Calculated properties

Formula & Symmetry & Method & Volume [Å³/atom] \\
\hline
NbMo8 & I4/mmm & MACE-MPA-0 (machine-learned potential) & 16 \\